First-principles data

r2SCAN shifted to the HSE06 gap run on CsNa2HgF6 (C2/m, #12) finished: n (λ = 589 nm, E at 34° to a) = 1.52, 589 nm refractive index for polarization 17° off the c-axis = 1.91, real part of the refractive index for E ∥ b at 589 nm = 1.95
r2SCAN shifted to the HSE06 gap run on ScCm2TaO7 (Imma, #74) finished: n_a(589 nm) = 2.17, real part of the refractive index for E ∥ b at 589 nm = 2.12, c-axis refractive index at 589 nm = 2.15
r2SCAN+rVV10 shifted to the HSE06 gap run on Ba8P3NCl4 (R-3m, #166) finished: n_⊥c (λ = 589 nm) = 2.67, c-axis refractive index at 589 nm = 2.57
r2SCAN+rVV10 shifted to the HSE06 gap run on C6H4B2Cl6N2Se (C2/c, #15) finished: 589 nm refractive index for polarization 50° off the c-axis = 1.74, n (λ = 589 nm, E at 13° to a) = 2.10, real part of the refractive index for E ∥ b at 589 nm = 2.43
r2SCAN shifted to the HSE06 gap run on Cs2Tl2PtO6 (C2/m) finished: refractive index at 589 nm normal to the ab plane = 2.10, real part of the refractive index for E ∥ b at 589 nm = 2.54, n_a(589 nm) = 2.56
r2SCAN shifted to the HSE06 gap run on delafossite AgAlO2 (R-3m) finished: n_⊥c (λ = 589 nm) = 2.36, c-axis refractive index at 589 nm = 2.24
r2SCAN shifted to the HSE06 gap run on Rb8ZrMo6O24 (C2/m) finished: n (λ = 589 nm, E at 49° to a) = 1.84, real part of the refractive index for E ∥ b at 589 nm = 1.85, 589 nm refractive index for polarization 31° off the c-axis = 1.88
r2SCAN+rVV10 shifted to the HSE06 gap run on SrTe2 (C2/c, #15) finished: n_a(589 nm) = 1.10, real part of the refractive index for E ∥ b at 589 nm = 1.72, refractive index at 589 nm normal to the ab plane = 2.41
r2SCAN+U+rVV10 shifted to the HSE06 gap run on NaTlMnBr4 (P21/m) finished: real part of the refractive index for E ∥ b at 589 nm = 1.92, n (λ = 589 nm, E at 7° to a) = 1.96, n (λ = 589 nm, E nearly ⊥ ab) = 2.02
r2SCAN+rVV10 shifted to the HSE06 gap run on ScSb3S6 (P21/m) finished: n (λ = 589 nm, E at 31° to a) = 3.46, real part of the refractive index for E ∥ b at 589 nm = 3.71, 589 nm refractive index for polarization 39° off the c-axis = 3.80
r2SCAN shifted to the HSE06 gap + SOC run on Sr3TeO4I2 (Amm2, #38) finished: n_a(589 nm) = 2.05, real part of the refractive index for E ∥ b at 589 nm = 2.05, c-axis refractive index at 589 nm = 1.94
r2SCAN+rVV10 shifted to the HSE06 gap run on TlEuI3 (Cmcm, #63) finished: n_a(589 nm) = 2.13, real part of the refractive index for E ∥ b at 589 nm = 2.08, c-axis refractive index at 589 nm = 2.07
r2SCAN shifted to the HSE06 gap + SOC run on Sr2PoBr2 (P-3m1, #164) finished: n_⊥c (λ = 589 nm) = 2.32, c-axis refractive index at 589 nm = 2.22
r2SCAN+rVV10 shifted to the HSE06 gap run on HoInSe2 (R-3m) finished: n_⊥c (λ = 589 nm) = 3.31, c-axis refractive index at 589 nm = 3.67
r2SCAN shifted to the HSE06 gap run on BaSr2In6O12 (P-6) finished: n_⊥c (λ = 589 nm) = 2.03, c-axis refractive index at 589 nm = 2.06
r2SCAN shifted to the HSE06 gap run on Ca2AlTiSi2O9F (P1, #1) finished: n (λ = 589 nm, E at 19° to a) = 1.77, 589 nm refractive index for polarization 25° off the c-axis = 1.79, index of refraction at 589 nm along a principal axis tilted 33° from b = 1.81